cubic Al1 Co1 Nb1 Ni1 (No. 216), neutral vacancy on the nickel sublattice, periodic cell with 32 atoms by PBEsol => average outward displacement of the defect's nearest neighbors -0.064 Å, maximum host-atom displacement Δr_max 0.140 Å
tetragonal Cu3 Pt4 Sn1 (100) surface (No. 139), 10.0 Å thick by HSE06 => workfunction 4.85 eV
In2Sb4Te9 (Cm), sheet, 2 layers by HSE06+D3 => average nearest-neighbor distance 2.962 Å, thickness d from the bottommost to the topmost atom 17.46 Å, average interlayer spacing 10.26 Å
orthorhombic As1 Au3 Ba6 Sb2 (No. 71) by PBE0-1/3 => G_Hill 21.03 GPa, Young's modulus E in the Hill approximation 52.44 GPa, maximum zone-centre phonon frequency ω_max of the modelled cell 113.8 cm^-1, alloy formation enthalpy from the Fm-3m parent compounds Ba2AuSb and Ba2AuAs 0.567 meV atom⁻¹, Poisson's ratio from the Hill-averaged bulk and shear moduli 0.247, polycrystalline P-wave velocity 2.982 km s⁻¹
Ag1 Ga1 Sc1, (100) thin film, ~9 Å thick ({11-20} of the parent hexagonal lattice), outermost Ag replaced by Pd by HSE06 => density of states N(E) averaged over approximately E_F ± 0.2 eV 0.537 states/eV per atom
tetragonal Ge2 Hf2 Ta1 (101) surface (No. 127), 9.8 Å thick by optB86b-vdW (remark: doubtful: it includes the strain energy of another functional's geometry) => surface energy 2.45 J/m^2
orthorhombic C1 Ta2 Zr1 (100) surface (No. 65), 7.2 Å thick by HSE06 => calculated band-gap energy 0.00 eV
rhombohedral Br1 Mo6 S7 (No. 148), dopants on mutually distant sites by HSE06 (remark: doubtful: it includes the strain energy of another functional's geometry) => binding energy E_b of the defect pair (negative for attraction) -0.138 eV
L12 PdCu3 (No. 221), arsenic atom occupying a copper lattice site, doped with 8.33% arsenic by r2SCAN => density of states N(E) averaged over approximately E_F ± 0.4 eV 0.262 states/eV per atom
tetragonal Au1 Ba1 In3 (100) surface (No. 107), 9.5 Å thick by r2SCAN => average nearest-neighbor distance 2.931 Å, distance between the top and bottom atomic planes of the slab 7.487 Å, shortest nearest-neighbor distance 2.756 Å
monoclinic Ge4 Si3 Sn7 (No. 8), aluminum atom occupying a germanium lattice site (next to 3 Ge and 1 Sn), on 1 of 12 sublattice sites by PBEsol => density of states N(E) averaged over approximately E_F ± 0.4 eV 0.135 states/eV per atom
hexagonal Cs1 I3 V1 (10-10) surface (No. 194), 6.9 Å thick by r2SCAN+D3(BJ)-ATM (remark: not the ground state) => magnetic moment per atom 0.60 μB per atom
orthorhombic copper germanium selenide (No. 44), arsenic atom occupying a selenium lattice site (next to 3 Cu and 1 Ge), on 1 of 15 sublattice sites by optB88-vdW => density of states N(E) averaged over approximately E_F ± 0.4 eV 0.253 states/eV per atom
triclinic N6 Zn1 (No. 1), neutral interstitial chlorine atom, periodic cell with 28 atoms by r2SCAN+D3(BJ)-ATM => net magnetic moment of the simulation cell (spin only) 1 μ_B, largest local spin magnetic moment μ_spin 0.138 μ_B
orthorhombic Mo1 Ta2 Ti1 (No. 71) by MS-B86bl => calculated band-gap energy 0.00 eV
orthorhombic Ag1 Mg4 Y1 (No. 51), zinc atom occupying a magnesium lattice site (next to 2 Ag, 8 Mg and 2 Y), on 1 of 16 sublattice sites by r2SCAN => cell parameter a 8.738 Å, unit-cell parameter b 4.078 Å, lattice parameter c 7.675 Å, average distance from the dopant site to its 12 nearest neighbors 3.101 Å, ΔV/V (per-atom volumes) -1.846 %